Calculated properties

Compound; Space group; Theory; Result
Ti3Mo2Pt; Cmmm; DFT-r2SCAN; "unscreened Drude plasma energy 4.31 eV; lowest bare plasma energy over all polarisations 3.89 eV; ħω of the lowest plasmon 11.46 eV; plasmonic quality factor −ε1/ε2 at 633 nm 0.13; solar absorptance αs (opaque) 36 %; T_vis of a 10 nm film 19 %"
CaCoPt2Si2; Cmmm; DFT-r2SCAN; "unscreened Drude plasma energy 5.88 eV; lowest bare plasma energy over all polarisations 3.63 eV; ħω of the lowest plasmon 18.73 eV; plasmonic quality factor −ε1/ε2 at 633 nm 0.29; solar absorptance αs (opaque) 41 %; T_vis of a 10 nm film 36 %"
Ti2FeGa; P4/mmm; DFT-r2SCAN; "unscreened Drude plasma energy 2.98 eV; lowest bare plasma energy over all polarisations 1.81 eV; ħω of the lowest plasmon 15.53 eV; solar absorptance αs (opaque) 45 %; T_vis of a 10 nm film 20 %; hyperbolic spectral bandwidth Δ(ħω) 0.00 eV"
Sc3ZrSn2N2; P3m1; DFT-r2SCAN; "unscreened Drude plasma energy 4.01 eV; lowest bare plasma energy over all polarisations 2.00 eV; ħω of the lowest plasmon 13.86 eV; solar absorptance αs (opaque) 45 %; T_vis of a 10 nm film 27 %; hyperbolic spectral bandwidth Δ(ħω) 0.00 eV"
CaTi2Ir3; P4/mmm; DFT-r2SCAN; "unscreened Drude plasma energy 3.83 eV; lowest bare plasma energy over all polarisations 3.28 eV; ħω of the lowest plasmon 11.92 eV; solar absorptance αs (opaque) 45 %; T_vis of a 10 nm film 21 %; hyperbolic spectral bandwidth Δ(ħω) 0.00 eV"
ZrRuPtIn; F-43m; DFT-r2SCAN; "unscreened Drude plasma energy 3.74 eV; ħω of the lowest plasmon 13.80 eV; solar absorptance αs (opaque) 50 %; T_vis of a 10 nm film 23 %; avg. Im ε_inter for λ from 800 to 2500 nm 20"
Y3Pd2Zn; P-3m1; DFT-r2SCAN; "unscreened Drude plasma energy 4.31 eV; lowest bare plasma energy over all polarisations 3.95 eV; ħω of the lowest plasmon 11.67 eV; plasmonic quality factor −ε1/ε2 at 633 nm 0.48; solar absorptance αs (opaque) 39 %; T_vis of a 10 nm film 52 %"
La3S4; I-43d; DFT-r2SCAN; "unscreened Drude plasma energy 2.09 eV; ħω of the lowest plasmon 10.71 eV; solar absorptance αs (opaque) 75 %; T_vis of a 10 nm film 80 %; avg. Im ε_inter for λ from 800 to 2500 nm 4.7"